r2SCAN predicts that CaMgAu6 (P4/mmm) has an ε″ (interband, 3 eV) of 6.0 and an ε″ (interband, 5 eV) of 4.6.

r2SCAN predicts that Pd2CuAu2 (C2/m) has an ε″ (interband, 3 eV) of 11 and an ε″ (interband, 5 eV) of 5.2.

r2SCAN gives Rh6In2N (Fm-3m) an ε″ (interband, 0.5 eV) of 35, an ε″ (interband, 0.75 eV) of 38, an ε″ (interband, 1 eV) of 40, an ε″ (interband, 1.25 eV) of 55, an ε″ (interband, 1.5 eV) of 48 and an ε″ (interband, 2 eV) of 21.

r2SCAN predicts that SrIrAl4 (Pmma) has an ε″ (interband, 0.5 eV) of 16, an ε″ (interband, 0.75 eV) of 11, an ε″ (interband, 1 eV) of 12, an ε″ (interband, 1.25 eV) of 11, an ε″ (interband, 1.5 eV) of 14 and an ε″ (interband, 2 eV) of 22.

r2SCAN predicts that TiAg2Zn4 (Cmmm) has an ε″ (interband, 3 eV) of 16 and an ε″ (interband, 5 eV) of 4.6.

r2SCAN gives MnFe (Pmmn) an ε″ (interband, 0.5 eV) of 12, an ε″ (interband, 0.75 eV) of 22, an ε″ (interband, 1 eV) of 34, an ε″ (interband, 1.25 eV) of 33, an ε″ (interband, 1.5 eV) of 42 and an ε″ (interband, 2 eV) of 24.

r2SCAN gives La2Zn3Si6 (Cmcm) an ε″ (interband, 3 eV) of 24 and an ε″ (interband, 5 eV) of 10.

r2SCAN gives TaNb6Ge (R-3m) an ε″ (interband, 0.5 eV) of 118, an ε″ (interband, 0.75 eV) of 81, an ε″ (interband, 1 eV) of 68, an ε″ (interband, 1.25 eV) of 48, an ε″ (interband, 1.5 eV) of 35 and an ε″ (interband, 2 eV) of 23.

r2SCAN gives Y3PtGa3 (C2/m) an ε″ (interband, 0.5 eV) of 44, an ε″ (interband, 0.75 eV) of 44, an ε″ (interband, 1 eV) of 37, an ε″ (interband, 1.25 eV) of 25, an ε″ (interband, 1.5 eV) of 21 and an ε″ (interband, 2 eV) of 13.

r2SCAN predicts that CrIrBe4 (F-43m) has an ε″ (interband, 3 eV) of 24 and an ε″ (interband, 5 eV) of 9.4.

r2SCAN gives Y5HfIr6 (Cmmm) an ε″ (interband, 0.5 eV) of 75, an ε″ (interband, 0.75 eV) of 62, an ε″ (interband, 1 eV) of 42, an ε″ (interband, 1.25 eV) of 27, an ε″ (interband, 1.5 eV) of 18 and an ε″ (interband, 2 eV) of 10.

r2SCAN predicts that Sc2Au8Zn (Immm) has an ε″ (interband, 3 eV) of 11 and an ε″ (interband, 5 eV) of 6.4.

r2SCAN gives Sr2IrPtN (P4/mmm) an ε″ (interband, 3 eV) of 8.8 and an ε″ (interband, 5 eV) of 3.8.

r2SCAN gives Ca2Ni2Au (Immm) an ε″ (interband, 3 eV) of 9.2 and an ε″ (interband, 5 eV) of 3.6.

r2SCAN gives PtZn8 (I4/mmm) an ε″ (interband, 3 eV) of 9.1 and an ε″ (interband, 5 eV) of 5.5.

r2SCAN predicts that La2Pd4ZnAl3 (P-4m2) has an ε″ (interband, 0.5 eV) of 94, an ε″ (interband, 0.75 eV) of 55, an ε″ (interband, 1 eV) of 35, an ε″ (interband, 1.25 eV) of 25, an ε″ (interband, 1.5 eV) of 16 and an ε″ (interband, 2 eV) of 12.

r2SCAN gives La2Ir9Al16 (Immm) an ε″ (interband, 3 eV) of 13 and an ε″ (interband, 5 eV) of 9.5.

r2SCAN gives Ga (C2/m) an ε″ (interband, 0.5 eV) of 70, an ε″ (interband, 0.75 eV) of 46, an ε″ (interband, 1 eV) of 40, an ε″ (interband, 1.25 eV) of 47, an ε″ (interband, 1.5 eV) of 39 and an ε″ (interband, 2 eV) of 36.

r2SCAN predicts that Ti5Ta2Mo5 (C2/m) has an ε″ (interband, 3 eV) of 19 and an ε″ (interband, 5 eV) of 15.

r2SCAN predicts that Y3IrIn3Ge2 (P-62m) has an ε″ (interband, 3 eV) of 20 and an ε″ (interband, 5 eV) of 8.2.

r2SCAN gives Fe2AlSi (P4/mmm) an ε″ (interband, 0.5 eV) of 8.1, an ε″ (interband, 0.75 eV) of 4.4, an ε″ (interband, 1 eV) of 3.6, an ε″ (interband, 1.25 eV) of 5.6, an ε″ (interband, 1.5 eV) of 9.6 and an ε″ (interband, 2 eV) of 17.

r2SCAN gives Ta3W2Mo (P4/mmm) an ε″ (interband, 0.5 eV) of 32, an ε″ (interband, 0.75 eV) of 26, an ε″ (interband, 1 eV) of 24, an ε″ (interband, 1.25 eV) of 24, an ε″ (interband, 1.5 eV) of 25 and an ε″ (interband, 2 eV) of 14.

r²SCAN+rVV10 predicts that Sb4Te3 (R-3m) has an ε″ (interband, 0.5 eV) of 34, an ε″ (interband, 0.75 eV) of 36, an ε″ (interband, 1 eV) of 41, an ε″ (interband, 1.25 eV) of 53, an ε″ (interband, 1.5 eV) of 57 and an ε″ (interband, 2 eV) of 51.

r2SCAN predicts that Y3Ir2Sn3 (Cmcm) has an ε″ (interband, 3 eV) of 12 and an ε″ (interband, 5 eV) of 9.0.

r2SCAN gives Y2AuZn2 (C2/m) an ε″ (interband, 0.5 eV) of 96, an ε″ (interband, 0.75 eV) of 60, an ε″ (interband, 1 eV) of 42, an ε″ (interband, 1.25 eV) of 29, an ε″ (interband, 1.5 eV) of 20 and an ε″ (interband, 2 eV) of 9.5.

r2SCAN predicts that ZrTa2W (P4/mmm) has an ε″ (interband, 0.5 eV) of 75, an ε″ (interband, 0.75 eV) of 47, an ε″ (interband, 1 eV) of 25, an ε″ (interband, 1.25 eV) of 21, an ε″ (interband, 1.5 eV) of 24 and an ε″ (interband, 2 eV) of 22.

r2SCAN gives Zr5Pd (Cmmm) an ε″ (interband, 0.5 eV) of 115, an ε″ (interband, 0.75 eV) of 73, an ε″ (interband, 1 eV) of 51, an ε″ (interband, 1.25 eV) of 35, an ε″ (interband, 1.5 eV) of 28 and an ε″ (interband, 2 eV) of 19.

r2SCAN predicts that Mg2Zr2Pt3 (R3m) has an ε″ (interband, 0.5 eV) of 34, an ε″ (interband, 0.75 eV) of 46, an ε″ (interband, 1 eV) of 59, an ε″ (interband, 1.25 eV) of 51, an ε″ (interband, 1.5 eV) of 32 and an ε″ (interband, 2 eV) of 16.

r²SCAN+rVV10 predicts that Sn2SbTe (R-3m) has an ε″ (interband, 0.5 eV) of 8.0, an ε″ (interband, 0.75 eV) of 2.6, an ε″ (interband, 1 eV) of 14, an ε″ (interband, 1.25 eV) of 80, an ε″ (interband, 1.5 eV) of 62 and an ε″ (interband, 2 eV) of 29.

r2SCAN gives Pt7ZnBi2P2 (I4/mmm) an ε″ (interband, 3 eV) of 12 and an ε″ (interband, 5 eV) of 6.0.

r2SCAN gives Rh2CuAl3 (P4/mmm) an ε″ (interband, 0.5 eV) of 34, an ε″ (interband, 0.75 eV) of 34, an ε″ (interband, 1 eV) of 30, an ε″ (interband, 1.25 eV) of 33, an ε″ (interband, 1.5 eV) of 40 and an ε″ (interband, 2 eV) of 17.

r2SCAN predicts that BaCo2P2 (I4/mmm) has an ε″ (interband, 3 eV) of 6.1 and an ε″ (interband, 5 eV) of 7.1.